Simulation summary

According to DFT-HSE06, N in an interstitial position (N_i) in zinc-blende Ge0.5Si0.5 [F-43m] has a nearest-neighbour N–Si distance, charge state +1 of 1.74 Å, a nearest-neighbour N–Si distance, charge state 0 of 1.72 Å and a nearest-neighbour N–Si distance, charge state -1 of 1.70 Å.

At the TASK on r2SCAN geometries level, Te-doped GaN (P63mc, 1.39% of N sites substituted, 6.1×10²⁰ cm⁻³) (periodically doped with neutral impurities, r2SCAN cell parameters from before doping, excluding SOC) (remark: not checked against measurements) shows a doping-induced valence band edge shift (aligned at the host cores) of 0.034 eV, a spectral weight retained by the valence band edge of 94 %, a Te character of the VBM of 9.2 %, a ΔE_CBM (doped minus undoped, host cores aligned) of -0.043 eV, a remaining spectral weight at the bottom of the conduction band of 96 % and a tellurium character of the conduction band edge of 0.4 %.

At the HSE06+D3(BJ)//r2SCAN+rVV10 level, Ir/GaN(10-10) (single adatom, bare surface) (remark: the same calculation in r2SCAN+rVV10 missed its lab check on metal adatoms) shows an energy of adsorption from the free atom (negative for stable adsorption) of -3.557 eV.

According to DFT-HSE06, hexagonal Sr1 Zn5 [P6/mmm] (after r2SCAN structural relaxation) has a ρ₀λ product along a (constant mean free path approximation) of 13.2 ×10⁻¹⁶ Ω m², a product of bulk resistivity and electron mean free path for current along c, with constant mean free path of 11.0 ×10⁻¹⁶ Ω m² and a ρλ product (constant mean free path, from the direction-averaged conductivity) of 12.4 ×10⁻¹⁶ Ω m².

According to a collision-limit estimate on ωB97M-V//PBE0-D3(BJ), the gas-phase reaction MnI → Mn + I (remark: not checked against measurements) has a log10 of the upper-bound first-order rate constant (s⁻¹) in the high-pressure limit at 200 °C of -6.8, a log10 of the upper-bound first-order rate constant (s⁻¹) in the high-pressure limit at 300 °C of -3.2 and a log10 of the upper-bound first-order rate constant (s⁻¹) in the high-pressure limit at 400 °C of -0.6.

According to DFT-r2SCAN, an ordered alloy formed by replacing 1 out of every 16 Si atoms with B in Si [Fd-3m] (Si15B (F-43m), uncharged cell, stretched in the [111] direction with all other strains free to relax) (remark: not checked against measurements; earlier instabilities weren't tested) has a theoretical tensile strength, taken at the first true-stress peak of 21.0 GPa, an ε_eng at peak tensile stress of 17.5 % and a Δσ_ideal/σ_ideal(pure host) of -1.8 %.

At the r2SCAN-D4//PBE0-D3(BJ) level, the gas-phase reaction Se(OtBu)2 → Se(OtBu) + OtBu (remark: not checked against measurements) shows a bond dissociation enthalpy at 298 K of 229.6 kJ mol⁻¹.

At the r2SCAN+rVV10 level, the reaction H(g) + Cl* → HCl(g) (abstraction by a radical) at a surface C atom on diamond (111) (H-terminated apart from the reacting site) (next to an H-covered C atom, in-plane cell area 0.88 nm²) shows a ZPE contribution to the adsorption energy of the precursor state before reaction of 0.01 eV and a zero-point energy correction to the reaction energy from the separated reactants to the separated products of 0.13 eV.

At the DFT-r2SCAN level, a Ga atom (bonded to 5 O; 3.53 Å from the defect) at an O vacancy holding one H (charge -1; as H on metal; the missing O was bonded to 3 In; nearest metals In at 1.6 Å, In at 2.1 Å, In at 2.2 Å, Ga at 2.9 Å and Ga at 3.5 Å) in a-InGaZnO4 model prepared by cooling at 3 K/ps (remark: not checked against measurements; a learned potential made the glass; metals trap two of the electrons, and in HSE06 such forms are almost never as stable as charge +1; without the cell's charged background, about 0.2 eV higher per unit of positive charge; with the core hole its sign may differ) shows an initial-state chemical shift of the Ga 1s binding energy from its mean in the defect-free film of -0.07 eV and an initial-state Ga 1s core-level shift (CLS) from the same atom's binding energy in the pristine structure of -0.02 eV.

At the PBE0-D3(BJ)//ωB97X-D3(BJ) level, the gas-phase dissociative electron attachment e⁻ + ZnMe(OCH2CF3) → ZnMe + OCH2CF3⁻ (remark: not checked against measurements) shows a thermodynamic energy threshold E_thr at 0 K of 1.45 eV.

At the DFT-HSE06 level, vacant O site near the boundary between non-crystalline Al2O3 and non-crystalline InGaZnO4 (z = 2.0 Å into amorphous Al2O3, with z = 0 at interface 1) (remark: one site in one model; a metastable level; this method missed its lab check) shows an ε(+1/0) − E_VBM, a-InGaZnO4 of 2.37 eV.

At the DFT-r2SCAN level, an extra Sb atom in OSG (SiCOH) with a methyl group on every Si (charge q = 0, average of all cells) (remark: not checked against measurements; the glass is a bond-switching model; an electronic state is unsure) shows a barrier to diffuse 10 Å from its lowest-energy site of 2.09 eV.

According to HSE06-D3(BJ)//r2SCAN+rVV10, the reaction [CHO2]* + HfCl4 → Cl* + [CHO2]HfCl3 at a full inhibitor layer of HCOOH (bound by HCOOH + OH* → CHO2* + H2O; 4.1 per nm²), less one molecule per cell, on a-SiO2 with an OH site density of 4.1 sites/nm² (1.45 nm² of surface per supercell) (remark: not checked against measurements; one patch of a glass that a learned potential made; the slab has a lower form) has an E(adsorbed products) − E(separated reactants) of -0.90 eV and a ΔE, separated reactants → separated products of 0.20 eV.

At the PBE0-D3(BJ)//ωB97X-D3(BJ) level, TaCl4(NH2) → TaCl4 + NH2 (gas phase) (remark: not checked against measurements) shows an energy required to break the bond at T = 0 K of 3.58 eV.

At the HSE06 on r2SCAN geometries level, an In atom (neighbours O at 2.08, 2.09, 2.12, 2.17 and 2.22 Å; nearest metal Zn at 3.02 Å; 2.47 Å from the defect) at an O vacancy (charge +2; the missing O was bonded to 2 In and 2 Ga; nearest metals In at 2.2 Å, In at 2.5 Å, Ga at 2.5 Å, Ga at 2.6 Å and In at 3.0 Å) in amorphous indium gallium zinc oxide with an atomic ratio of In:Ga:Zn = 2:1:1 (remark: such values missed their lab check, which had only other elements; a learned potential made the glass; includes a lasting rearrangement of the glass) shows a ¹¹⁵In C_Q of -173 MHz and an EFG tensor asymmetry of 0.18.

At the PBEsol ΔSCF on HSE06 geometries level, an O atom (bonded to 3 Hf at 2.04 to 2.09 Å; 2.2 Å from the defect's centre; 5.2 Å into the amorphous HfO2 from the interface) at an O vacancy (charge +1; spin moment 1 μB; 5.5 Å into the amorphous HfO2 from the interface) in a stack of a-HfO2 on a-SiO2 (remark: atoms' shifts narrowly missed their lab check; one small model of the interface) shows an initial-state (IS) core-level shift ΔE_IS of O 1s, with the mean binding energy inside the defect-free amorphous HfO2 taken as zero of 0.23 eV and a screening contribution to the O 1s binding-energy shift with respect to the average inside the a-HfO2 without the defect of -0.06 eV.

At the optB88-vdW//rev-vdW-DF2 level, the reaction 31/2 [NiCl2]2(g) + 55/4 SiH4(g) → Ni31Si12(s) + 7/4 SiCl4(g) + 55 HCl(g) (remark: this method missed its lab check, putting depositions too far uphill) shows an electronic energy of reaction of -49.21 eV, a reaction Gibbs energy at 200 °C with all gaseous species at partial pressures of 1 bar of -60.73 eV, a reaction Gibbs energy at 300 °C with all gaseous species at partial pressures of 1 bar of -63.02 eV and a reaction Gibbs energy at 400 °C with all gaseous species at partial pressures of 1 bar of -65.36 eV.

At the DFT-r2SCAN level, a Ga atom (bonded to 4 O; 2.17 Å from the defect) at an O vacancy holding one H (charge +1; as H on metal; the missing O was bonded to 1 In and 2 Ga; nearest metals Ga at 1.8 Å, Ga at 2.2 Å, In at 2.3 Å, In at 3.2 Å and Ga at 3.2 Å) in amorphous indium gallium oxide with an atomic In:Ga ratio of 3:1 (remark: such values missed their lab check; a learned potential made the glass) shows a ⁷¹Ga quadrupolar coupling constant C_Q of 40.7 MHz and an EFG tensor asymmetry of 0.53.

At the ωB97M-V//ωB97X-D3(BJ) level, the gas-phase dissociative ionization e⁻ + GaMe2(vinyl) → GaMe2 + C2H3⁺ + 2 e⁻ (remark: not checked against measurements) shows a thermodynamic energy threshold E_thr at 0 K of 12.07 eV.

At the r2SCAN-D4//ωB97X-D3(BJ) level, the gas-phase dissociative electron attachment e⁻ + TaCl2Br3 → TaCl2Br2 + Br⁻ (remark: not checked against measurements) shows a thermodynamic energy threshold E_thr at 0 K of -0.27 eV.

At the optB88-vdW//r2SCAN+rVV10 level, the reaction [CHO2]* + MoCl5 → Cl* + [CHO2]MoCl4* at a full inhibitor layer of HCOOH (bound by HCOOH → CHO2* + ½ H2; 7.2 per nm²) on bare Mo(110) slab (1.54 nm² of surface per supercell) (remark: not checked against measurements; from a constrained structure, not a true saddle; the adsorbed precursor is ionized, so this holds only at about one per cell; the constraint may raise the top) shows an energy barrier with respect to the adsorbed state of 1.07 eV.

At the r2SCAN+rVV10 level, MoO2Cl2 on O-precovered W(110) (half monolayer, threefold hollows, 2×1 periodicity) (coverage 0.88 per nm², reacted: split into MoO2Cl (on W) and Cl (on W), 1 Mo-Cl bond opened) (remark: not checked against measurements; other products may be lower) shows a reactive adsorption energy E_ads vs. gas-phase adsorbate (more negative = stronger binding) of -2.81 eV.

At the DFT-PBEsol level, Ti-site-substituted CaTiO3 in the perovskite structure (1 Sn per 8 f.u.) (stress-free, space group P1, pseudocubic axes a ≤ b ≤ c) (remark: not checked against measurements; functionals disagree on how polar it is; the cell is polar, so this may be a frozen ferroelectric's response; includes local shifts around the defects) shows an ionic dipole moment per unit volume from formal charges of 7.3 μC/cm2.

At the dielectric-dependent range-separated hybrid r2SCAN level, free-standing puckered SnSe ML with N at one Se site (remark: the defect holds the carrier little better than the perfect sheet does; an unsure charge correction; a charge is only barely stable; such values missed their lab check) shows a (-/2-) CTL above the VBM of 1.98 eV, a (-/2-) CTL below the CBM of 0.21 eV and a (-1/-2) charge transition level relative to the vacuum level of -3.11 eV.